Q: What does r2SCAN ΔSCF on r2SCAN+rVV10 geometries give for a Cl atom (bonded to 2 Hf of the surface) of reacted SiCl4 (split into Cl3Si (on Hf and O) and Cl (on Hf)) on bare monoclinic HfO2(001) (coverage 0.95 per nm²) (remark: not checked against measurements; the surface is metastable, as it has a lower form; includes a rearrangement of the slab; other products may be lower)?
A: The Cl 2p3/2 XPS chemical shift referenced to the Cl atom bonded to Si in the free SiCl4 molecule is -1.99 eV, the Cl 2p3/2 BE shift, initial-state part (reference: Cl bonded to Si in gas-phase SiCl4) is -0.42 eV and the screening contribution to the Cl 2p3/2 binding energy shift with respect to Cl bound to Si in gaseous SiCl4 is -1.57 eV.